Simulation summary

Mn4GaAl5(1 0 0) slab [C2/m], 11.8 Å thick / SevenNet-l3i5 (machine-learned potential) / specific surface energy: 1.47 J/m²
HfPd2Cu(1 0 0) slab [I4/mmm], 9.8 Å thick / SevenNet-0 (machine-learned potential) / specific surface energy: 1.44 J/m²
BaAg2Te2 [Pnma], (010) surface, 9.2 Å film / HSE06 hybrid DFT (remark: doubtful: it includes the strain energy of another functional's geometry) / specific surface energy: 0.38 J/m²
GdPt2Si2(1 0 0) slab [P4/nmm], 4.2 Å thick / HSEsol (remark: doubtful: it includes the strain energy of another functional's geometry) / specific surface energy: 1.67 J/m²